DFT results

1. ordered Ga0.8Al0.2P (100) surface (Imm2), 3.9 Å thick film: PBE surface formation energy 0.60 J/m²
2. ordered Mg0.5Zn0.5O (100) surface (Cmmm), 7.9 Å thick film: PBE surface formation energy 2.67 J/m²
3. marcasite-type CuSe2 (010) surface, 12.5 Å thick film: PBE+D3(BJ) (remark: doubtful: it includes the strain energy of another functional's geometry) surface formation energy 0.55 J/m²
4. Al2NiPt (100) surface (Pmn21), 4.1 Å thick film: PET-OMat-S (machine-learned potential) surface formation energy 1.59 J/m²
5. NbTaO5 (010) surface (P21/m), 3.8 Å thick film: MACE-MPA-0+D3(BJ) (machine-learned potential) surface formation energy 0.73 J/m²
6. L21 SnMgNi2 (110) surface, 6.5 Å thick film: PBE+rVV10L (remark: doubtful: it includes the strain energy of another functional's geometry) surface formation energy 1.25 J/m²
7. LiAgCl2 (R3m), (11-20) surface, 6.0 Å film: r²SCAN (remark: doubtful: it includes the strain energy of another functional's geometry) surface formation energy 0.18 J/m²
8. Al6As2PSb3 (010) surface (Cm), 18.7 Å thick film: PBEsol surface formation energy 0.61 J/m²
9. GeSiO4 (P-421m), (100) surface, 4.3 Å film: LDA surface formation energy 1.44 J/m²
10. L11 CuNi (11-20) surface, 7.5 Å thick film: revPBE (remark: doubtful: it includes the strain energy of another functional's geometry) surface formation energy 1.76 J/m²
11. HfC (11-20) surface (P63mc), 9.4 Å thick film: PBEsol surface formation energy 2.15 J/m²; vs experiment: HfC (phase not stated): mean surface energy = 1.825 J/m² (1773 K, multiphase equilibrium)
12. GaAuLi2 (110) surface (F-43m), 6.5 Å thick film: r2SCAN+D3(BJ) (remark: doubtful: it includes the strain energy of another functional's geometry) surface formation energy 1.16 J/m²
13. ordered Sn0.5Ge0.5O2 (100) surface (Cmmm), 12.9 Å thick film: SevenNet-l3i5 (machine-learned potential) surface formation energy 0.91 J/m²
14. Ni2TlSe2 (I4/mmm), (101) surface, 7.3 Å film: r²SCAN (remark: doubtful: it includes the strain energy of another functional's geometry) surface formation energy 0.43 J/m²
15. Al2Ti (001) surface (Cmcm), 5.6 Å thick film: r²SCAN (remark: doubtful: it includes the strain energy of another functional's geometry) surface formation energy 1.82 J/m²
16. wurtzite BeSe (11-20) surface (P63mc), 3.7 Å thick film: PET-MAD-S 1.6+D3(BJ) (machine-learned potential) surface formation energy 0.56 J/m²
17. ZnMnS2 (110) surface (P4/mmm), 9.8 Å thick film: PET-OMat-S (machine-learned potential) surface formation energy 0.24 J/m²
18. β-AlCuO2 (100) surface, 5.2 Å thick film: MACE-MPA-0 (machine-learned potential) surface formation energy 0.55 J/m²
19. Ni3Mg4 (001) surface (C2/m), 10.7 Å thick film: PET-OMat-S (machine-learned potential) surface formation energy 0.81 J/m²
20. RuO2 (P42/mnm), (001) surface, 6.2 Å film: PBEsol surface formation energy 1.97 J/m²
21. VHfO4 (110) surface (I41md), 4.7 Å thick film: MACE-MPA-0 (machine-learned potential) surface formation energy 0.84 J/m²
22. Ni (001) surface, 8.7 Å thick film: PBEsol surface formation energy 2.67 J/m²; vs experiment: Ni (Fm-3m): mean surface energy = 2.385 J/m² (high temperature, printed temperature unit doubtful)
23. Na3Li3Sb2 (P3m1), (11-20) surface, 5.1 Å film: MACE-MPA-0 (machine-learned potential) surface formation energy 0.23 J/m²
24. Ga3PAsSb (11-20) surface (P3m1), 8.1 Å thick film: r²SCAN (remark: doubtful: it includes the strain energy of another functional's geometry) surface formation energy 0.59 J/m²
25. TiGeO4 (Cmmm), (010) surface, 13.0 Å film: LAK (remark: doubtful: it includes the strain energy of another functional's geometry) surface formation energy 1.13 J/m²
26. AgCu (C2/m), (001) surface, 17.2 Å film: PBEsol surface formation energy 1.29 J/m²
27. OsLiO3 (11-20) surface (R-3c), 5.1 Å thick film: r²SCAN surface formation energy 1.41 J/m²
28. ordered Ba0.5Sr0.5Rh2Ge2 (010) surface (C2/m), 4.2 Å thick film: PBE (remark: doubtful: it includes the strain energy of another functional's geometry) surface formation energy 1.18 J/m²
29. NiCo2Fe3 (010) surface (Cmmm), 17.5 Å thick film: PET-OMat-S (machine-learned potential) surface formation energy 2.36 J/m²
30. ordered In0.6Al0.4P0.2As0.8 (11-20) surface (R3m), 4.2 Å thick film: SCAN (remark: doubtful: it includes the strain energy of another functional's geometry) surface formation energy 0.51 J/m²
31. BaSb2 (C2/m), (010) surface, 12.9 Å film: PBEsol (remark: doubtful: it includes the strain energy of another functional's geometry) surface formation energy 0.40 J/m²
32. Ag (111) surface, 12.0 Å thick film: r²SCAN (remark: doubtful: it includes the strain energy of another functional's geometry) surface formation energy 0.91 J/m²; vs experiment: Ag (Fm-3m): mean surface energy = 1.14 J/m² (crystal-vapour)